First-principles data

With rev-vdW-DF2, we obtain for CH3CHCH2/Ir(100) (remark: this method missed its lab check) an adsorbate binding energy (negative = attractive) of -1.69 eV and an E_form using CH4 gas and H2 gas as references of 1.15 eV. Calculations on the reaction Ge-O + HCl → Ge-Cl + H-O of one molecule with one Ge-O bond in vitreous GeO2 (one 1.74-Å bond, selected as giving a low product energy, whose attacked Ge carries 4 O and whose leaving O carries 2 Ge set at 136° to the bond, molecule beside it prior to reaction) with r2SCAN+rVV10 (remark: a learned potential made the glass) yield a Ge–O distance for the scissile bond (attacked to departing atom) of 1.74 Å, a Ge–Cl distance (attacked atom to the molecule's Cl) of 5.89 Å, a separation of the migrating hydrogen from the molecule-derived chlorine of 1.29 Å and a separation between the departing oxygen and the hydrogen being transferred of 4.51 Å. With HSE06, we obtain for Pb(Al) in Al7InN8 (Cm, #8) (ordered compound, not a random alloy, Wyckoff site 2a, 4 × N at d_avg = 1.91 Å) (remark: a charge may not be stable; this method missed its lab check on levels) a photoluminescence linewidth at 300 K for recombination of a valence-band hole with the defect in charge state 0 of 0.59 eV. Calculations on gaseous Cr(CO)5(NH3) (name: amminepentacarbonylchromium) with binary-encounter-Bethe (BEB) theory on G0W0 levels//ωB97X-D3(BJ) (remark: not checked against measurements) yield a total EI cross section (50 eV) of 20.6 Å², a total EI cross section (70 eV) of 22.8 Å², a total EI cross section (100 eV) of 23.2 Å², a total EI cross section (200 eV) of 19.8 Å², a total EI cross section (500 eV) of 12.4 Å² and a total EI cross section (1000 eV) of 7.71 Å². With rev-vdW-DF2//r2SCAN+rVV10, we obtain for the reaction BH3(g) + Cl* → BH2* + HCl(g) (exchange with a surface group; the two bonds swap partners) at a surface Ge atom on Cl/Ge(110) (1.36 nm² simulation cell) (remark: not checked against measurements; includes the strain of a crowded layer) an E_ads before reaction (negative = bound) of -0.29 eV and an energy of reaction between isolated reactants and isolated products of -0.38 eV. With HSE06, we obtain for Si_Hf near the o-Hf0.5Zr0.5O2(100)/a-SiO2 interface (4.5 Å from interface 1 on the orthorhombic Hf0.5Zr0.5O2 side, site coordinated by 7 O) (remark: one site in one model; a metastable level; this method missed its lab check; includes rebonding) a vertical transition level εv(-1 → 0) above the orthorhombic Hf0.5Zr0.5O2 valence band maximum of 2.61 eV, an E_relax after vertical transition (-1 → 0) of 2.57 eV and a total mass-weighted displacement, 0/-1 of 5.5 amu^½ Å. With TASK, we obtain for a C dangling bond (backed by three C, a C on a Si site of the top layer) with added O near the interface of SiO2 on the polar faces of 4H-SiC (model 4) (1.1 Å deep in 4H-SiC, interface 1, Si-face (0001) 4H-SiC/SiO2) (remark: one site in one model; a lower structure may be missing; the passivant also bonds to other atoms; the defect moves or rebonds away from this site; the same calculation in HSE06 missed its lab check) a (+1/0) charge transition level above the VBM of 4H-SiC of 0.17 eV. With HSE06 on r2SCAN geometries, we obtain for an O atom (bonded to 1 In, 1 Ga and 1 Zn; 3.57 Å from the defect) at interstitial H (charge +1; as a hydroxyl; nearest metals In at 2.5 Å, Zn at 2.5 Å, Zn at 2.8 Å, In at 2.9 Å and In at 3.0 Å) in non-crystalline In–Ga–Zn oxide with [In]:[Ga]:[Zn] = 3:2:1 (remark: such values missed their lab check; a learned potential made the glass) a ¹⁷O QCC (C_Q) of 5.93 MHz.